r2SCAN+rVV10 gives the etch step (*N)2(*NH)Si(OH) + HF(g) + HF(g) → (*N)(*NH)SiF(OH) + *NH + HF(g) (HF breaking the Si-N back bond (to *N), with a second HF as the proton's relay) on β-Si3N4(0001) with OH and NH coverages of 6.0 and 6.0 nm⁻² (computational cell spanning 1.50 nm² in the surface plane) (remark: the surface is metastable, as it has a lower form) a newly formed Si–F bond distance in the product state of 1.62 angstrom and a newly formed N–H bond distance in the product state of 1.02 angstrom.